DFT results

Within r²SCAN+rVV10, RbCdIrCl6(11-20) surface (P312) (9.8 Å film) is found to have an ionization potential of 6.52 eV.
Within DFT-HSE06, ordered InCl0.6I0.4(010) surface (C2/m) (9.5 Å film) is found to have an ionization potential of 5.59 eV.
Within optB88-vdW, a 2D sheet of LaHCl2 (R3m) (3 layers) is found to have an ionization potential of 7.80 eV.
BaGaAlTe4(100) surface (P4/nbm) (16.8 Å film) was studied in DFT-HSE06, where its ionization potential equals 5.95 eV.
Within r²SCAN+SOC, HgGeS(11-20) surface (P3m1) (5.3 Å film) is found to have an ionization potential of 5.56 eV.
Within HSEsol, Ca2CdAs2(100) surface (Cmc2_1) (8.6 Å film) is found to have an ionization potential of 4.35 eV.
The (10-10) surface of ZnBi2O6 (P-31m) (9.5 Å film) was studied in DFT-HSE06, where its ionization potential equals 8.00 eV.
Within DFT-PBEsol, SbVO4(001) surface (P2_1/c) (5.2 Å film) (remark: not the ground state) is found to have an ionization potential of 6.37 eV.
Within MS-B86bl, a 2D sheet of PdSnS4 (P2/m) (2 layers) is found to have an ionization potential of 6.29 eV.
Ag2CdGeSe2Te2(110) surface (Fmm2) (15.3 Å film) was studied in DFT-PBEsol, where its ionization potential equals 5.13 eV.
Within DFT-HSE06, a (110) surface slab of Cd2ZnSe3 (about 8 Å thick ({21-30} on the underlying hexagonal axes)) is found to have an ionization potential of 6.42 eV.
The (010) surface of Li2UBr6 (C2/m) (11.7 Å film) was studied in DFT-PBEsol (remark: doubtful: the run may have ended in a false, metastable or unconverged electronic or spin state), where its ionization potential equals 4.87 eV.
Within MS-PBEl, CsScCdCl6(11-20) surface (P312) (13.3 Å film) is found to have an ionization potential of 7.39 eV.
The (11-20) surface of Al5As2Sb3 (R3m) (4.2 Å film) was studied in DFT-r2SCAN, where its ionization potential equals 5.58 eV.
Within DFT-HSE06, Ca2MoN3(100) surface (P-1) (9.8 Å film) is found to have an ionization potential of 3.00 eV.
AgAs2(001) surface (P2_1/c) (15.4 Å film) was studied in r²SCAN+D3(BJ), where its ionization potential equals 4.90 eV.
ScBi2S4Cl(010) surface (C2/m) (3.9 Å film) was studied in DFT-PBEsol, where its ionization potential equals 6.71 eV.
Within vdW-DF2, Cd2In2O5(11-20) surface (R3m) (5.3 Å film) is found to have an ionization potential of 5.87 eV.
Within rVV10, a 2D sheet of ScTeI (Pmmn) (1 layer) is found to have an ionization potential of 5.32 eV.
CdHg4S2Se3(100) surface (Imm2) (8.5 Å film) was studied in DFT (LDA), where its ionization potential equals 5.57 eV.
MgSiPAs(010) surface (Cc) (12.4 Å film) was studied in DFT (LDA), where its ionization potential equals 5.44 eV.
Within r²SCAN+SOC, MgCdSSe(110) surface (P4/mmm) (13.6 Å film) is found to have an ionization potential of 5.05 eV.
A 2D sheet of SnTeS4 (C2/m) (3 layers) was studied in HSE06+D3, where its ionization potential equals 6.19 eV.
Within rev-vdW-DF2, a 2D sheet of ordered ReSe0.5Te1.5 (P-1) (2 layers) is found to have an ionization potential of 4.75 eV.
Within DFT-PBEsol, a neutral Te-on-W antisite (12-fold site) in a sheet of WSTe (36-atom cell) (remark: doubtful: the cell isn't fully relaxed) is found to have an ionization potential of 4.63 eV.
Within DFT-PBEsol, Cs2LiFeCl6(110) surface (Fm-3m) (7.1 Å film) (remark: not the ground state) is found to have an ionization potential of 6.22 eV.
Within DFT-PBEsol, antiperovskite Sr3GeO(100) surface (Pnma) (10.6 Å film) is found to have an ionization potential of 1.93 eV.
Within DFT (LDA), a 2D sheet of GeO (Pmn2_1) (2 layers) is found to have an ionization potential of 5.38 eV.
CdHgOSe(100) surface (Pca2_1) (13.4 Å film) was studied in DFT-r2SCAN, where its ionization potential equals 5.59 eV.
CrAlF6(11-20) surface (R-3) (9.9 Å film) was studied in DFT (LDA), where its ionization potential equals 7.80 eV.
MnBiSe2Br(010) surface (Pnma) (8.0 Å film) was studied in r²SCAN+rVV10 (remark: not the ground state), where its ionization potential equals 5.45 eV.
A 2D sheet of CaMgSbI was studied in HLE17, where its ionization potential equals 6.51 eV.